Calculated properties

crystal, symmetry, method, remark, result
rhombohedral HfZr, R-3m, WC, -, density of states within about 0.4 eV of the Fermi level 1.512 states/eV per atom
CuAl2-type AgIn2, -, LDA, doubtful: it includes the strain energy of another functional's geometry, energy of formation -0.01 eV/atom